Computed values

Task: estimate the r2SCAN+SOC result for the (001) surface of PtAg2 (P2/m) (12.3 Å film).
Answer: electronic DOS in a window of about ±0.2 eV centered on the Fermi energy 0.410 states/eV per atom

Task: estimate the r2SCAN+rVV10 result for the (110) surface of Ir5CuAl4 (P4/mmm) (8.4 Å film).
Answer: electronic DOS in a window of about ±0.2 eV centered on the Fermi energy 0.574 states/eV per atom

Q: What does HSE06 give for a (100)-oriented surface of Y4MgTe5 (I4/m) (slab thickness = 9.6 Å)?
A: The electronic DOS in a window of about ±0.2 eV centered on the Fermi energy is 0.408 states/eV per atom.

Task: estimate the WC result for a (110)-oriented film of AgAuSc (thickness t ≈ 7 Å).
Answer: electronic DOS in a window of about ±0.2 eV centered on the Fermi energy 0.695 states/eV per atom

Q: What does PBEsol give for Sn4Co (Ccce)?
A: The electronic DOS in a window of about ±0.2 eV centered on the Fermi energy is 0.434 states/eV per atom.

Q: What does r²SCAN give for the (111) surface of AuCu3-type YTl3 (Pm-3m) (5.4 Å film) (remark: doubtful)?
A: The electronic DOS in a window of about ±0.2 eV centered on the Fermi energy is 0.644 states/eV per atom.

Task: estimate the rMS-RPBEl result for the (010) surface of MgV2Se4 (C2/m) (5.1 Å film).
Answer: electronic DOS in a window of about ±0.2 eV centered on the Fermi energy 0.106 states/eV per atom, spin polarization P close to the Fermi level -49.60 % and maximum local spin moment 2.054 μB

Task: estimate the PBEsol result for a (100)-oriented surface of SnGa2ZnSr (Imm2) (slab thickness = 8.9 Å) (remark: doubtful).
Answer: electronic DOS in a window of about ±0.2 eV centered on the Fermi energy 0.353 states/eV per atom

Task: estimate the r²SCAN result for the (11-20) surface of NiAgCu2 (R-3m) (7.9 Å film).
Answer: electronic DOS in a window of about ±0.2 eV centered on the Fermi energy 0.498 states/eV per atom, spin polarization P close to the Fermi level -17.69 % and maximum local spin moment 0.616 μB

Task: estimate the r²SCAN result for a (110)-oriented surface of L21 AlCo2Nb (slab thickness = 8.3 Å).
Answer: electronic DOS in a window of about ±0.2 eV centered on the Fermi energy 0.561 states/eV per atom, spin polarization P close to the Fermi level -9.84 % and maximum local spin moment 1.125 μB

Task: estimate the TM result for a (001)-oriented surface of HfYSb (P4/nmm) (slab thickness = 8.1 Å) (remark: doubtful).
Answer: electronic DOS in a window of about ±0.2 eV centered on the Fermi energy 0.833 states/eV per atom

Task: estimate the PBEsol result for a (100)-oriented film of CrTa4 (slab thickness ca. 7 Å, Miller indices {210} in the underlying cubic lattice, Hf substitution at the outermost Ta positions).
Answer: electronic DOS in a window of about ±0.2 eV centered on the Fermi energy 1.301 states/eV per atom

Task: estimate the OFR2 result for HfZrZn4 (Immm).
Answer: electronic DOS in a window of about ±0.2 eV centered on the Fermi energy 0.649 states/eV per atom

Q: What does GAM give for a (100)-oriented film of Zn2Ca2Sr (ca. 9 Å thick, in the ordered crystal's own setting, outermost Ca sites occupied by Ba) (remark: doubtful)?
A: The electronic DOS in a window of about ±0.2 eV centered on the Fermi energy is 0.971 states/eV per atom.

Task: estimate the PBEsol result for Sr2IrZn (R3m).
Answer: electronic DOS in a window of about ±0.2 eV centered on the Fermi energy 0.714 states/eV per atom, avg. Fermi velocity vF 3.964 10⁵ m/s, G_Hill 10.81 GPa, modulus of elasticity (Hill average) 28.57 GPa, c11 78.24 GPa and c12 39.48 GPa

Q: What does r2SCAN+D3(BJ) give for the (110) surface of Zr4AuAg (P4/mmm) (9.2 Å film)?
A: The electronic DOS in a window of about ±0.2 eV centered on the Fermi energy is 1.329 states/eV per atom.

Task: estimate the r2SCAN+rVV10 result for TaCrGaC (P-3m1).
Answer: electronic DOS in a window of about ±0.2 eV centered on the Fermi energy 0.537 states/eV per atom

Q: What does PBEsol give for the (10-10) surface of La3Bi2Se (P-3m1) (7.8 Å film)?
A: The electronic DOS in a window of about ±0.2 eV centered on the Fermi energy is 0.788 states/eV per atom.

Task: estimate the rev-vdW-DF2 result for a (10-11)-oriented surface of hcp Al (slab thickness = 15.3 Å).
Answer: electronic DOS in a window of about ±0.2 eV centered on the Fermi energy 0.402 states/eV per atom

Q: What does HSE06 give for ScZr2Zn3 (P4/mmm)?
A: The electronic DOS in a window of about ±0.2 eV centered on the Fermi energy is 0.519 states/eV per atom.

Q: What does TM give for a (001)-oriented surface of Al8Ir2W (Immm) (slab thickness = 11.0 Å)?
A: The electronic DOS in a window of about ±0.2 eV centered on the Fermi energy is 0.384 states/eV per atom.

Q: What does HISS give for a (11-20)-oriented surface of ZnPd2Ba6 (P-31m) (slab thickness = 15.7 Å)?
A: The electronic DOS in a window of about ±0.2 eV centered on the Fermi energy is 0.597 states/eV per atom.

Q: What does r2SCAN+rVV10 give for NiRuSc2 (Fm-3m)?
A: The electronic DOS in a window of about ±0.2 eV centered on the Fermi energy is 0.400 states/eV per atom and the avg. Fermi velocity vF is 4.582 10⁵ m/s.

Q: What does EV93 give for the (11-20) surface of BaSrCuGe (R3m) (8.6 Å film)?
A: The electronic DOS in a window of about ±0.2 eV centered on the Fermi energy is 0.677 states/eV per atom.